First-principles data

| compound | symmetry | system | theory | remark | result |
|---|---|---|---|---|---|
| Lu2Pt | Pnma | - | r2SCAN | - | volume per atom 23 Å³ per atom |
| potassium ditellurite (K₂Te₂O₅) | P2₁/c, No. 14 | - | HSE06 | - | theoretical direct band gap 4.76 eV; theoretical band gap with SOC 4.61 eV |
| Ca₃Ag₂Cl₈ | R3̄m, No. 166 | - | r2SCAN | - | ρ 2.91 g/cc; energy relative to competing phases 42 meV/atom; energy of cohesion 3.77 eV per atom |
| Ba₄CaAu₂O₈ | I4/mmm, No. 139 | - | r2SCAN | - | volume per atom 17 Å³ per atom |
| LaSc₃Se₆ | P2₁/m, No. 11 | - | HSE06 | - | theoretical direct band gap 1.01 eV; theoretical band gap with SOC 0.95 eV |
| Sc₃Ga₅O₁₂(110) surface | Ia3̄d, No. 230 | - | the study of adsorption in HSE06+D4 (starting from r2SCAN's structures) | - | ΔE_ads of F (HSE06-D4) -0.267 eV |
| Pr₂Rh₃Ge(101̄1) surface | R3̄m, No. 166 | - | r2SCAN | - | electron work function 3.0 eV |
| La2ZnSnBi3 | P-4m2 | (112) surface | RPBE | on (112), N next to La, H to La and Zn | dissociative adsorption barrier of gas-phase NH₃ (RPBE) 0.44 eV; RPBE energy barrier for NH₃ dissociation from the molecularly adsorbed state 1.16 eV; DFT-RPBE transition state energy for dissociative chemisorption of NH₃ 0.436 eV; DFT-RPBE energy of side-by-side NH₃ dissociation products -0.42 eV |
| Y₈Sc₁₈AlN₂₇(112̄1) surface | P3m1, No. 156 | - | r2SCAN | may be polar | surface energy 2.2 J/m² |
| In₇AlAs₈ | F4̄3m, No. 216 | Al self-interstitial (Alᵢ) | the study of a defect in DD-RSH-CAM (with r2SCAN+rVV10's lattice and size correction) | - | depth of the deepest CTL from the closest band edge (DD-RSH-CAM functional) 0.18 eV |
| Ba₂PI | R3̄m, No. 166 | - | DD-r2SCANH with spin-orbit coupling | - | theoretical electronic band gap 2.5 eV |
| Fe₂Co | Cmcm, No. 63 | - | r2SCAN | - | modulus of rigidity (G) 107 GPa; Young's modulus 271 GPa |
| Mn₉Co₈NiAl₁₈ | C2/m, No. 12 | - | r2SCAN | - | ρ 5.59 g/cc; energy relative to competing phases 19 meV/atom; energy of cohesion 4.20 eV per atom; D(E_F) 0.34 per eV per atom |
| hexagonal GST-147 | - | H at an interstitial site (Hᵢ) | the study of a defect (r2SCAN+rVV10, against HSE06's band edges) | - | defect formation energy (DFE) with E_F at the center of the band gap, under defect-favoring growth conditions 1.78 eV |
| CaBi2O5 | Pbca | - | r2SCAN | - | ρ 7.27 g/cc; energy relative to competing phases 8 meV/atom; energy of cohesion 4.28 eV per atom |
| Rh₇As | Fm3̄m, No. 225 | - | r2SCAN | - | ρ 11.93 g/cc; energy relative to competing phases 116 meV/atom; energy of cohesion 5.20 eV per atom; D(E_F) 0.97 per eV per atom |
| Hf₂Zr₃N₄ | C2/m, No. 12 | - | r2SCAN+rVV10 | - | volume per atom 13 Å³ per atom |
| Ag₈Mg₃Ga₄NbF₂₈ | P1, No. 1 | - | r2SCAN | - | theoretical electronic band gap 1.1 eV |
| ScNiP | Pnma, No. 62 | - | PBEsol | - | bulk modulus 164 GPa |
| Hf₆Ir₇Al₁₆ | Fm3̄m, No. 225 | - | r2SCAN | - | E_form -0.9 eV per atom |
| β-calcium tetraborate(010) surface | - | - | the study of adsorption in HSE06 (starting from r2SCAN's structures) | - | HSE06-calculated ΔΔE_ads(H₂O − NH₃) -0.06 eV |
| RbScS2 | R-3m | - | HSE06 | - | theoretical electronic band gap 2.8 eV |
| HfAl₂ | Fd3̄m, No. 227 | spin polarisation off | r2SCAN | - | volume per atom 17 Å³ per atom |
| MgGa2As2 | R-3m | (10-14) surface | r2SCAN | - | electron work function 4.0 eV |